Compound & Symmetry & Case & Method & Ionization potential (IP) [eV] \\
\hline
SnHfO4 & Cmmm & (100) surface, 13.5 Å film & DFT (r2SCAN) & 7.76 \\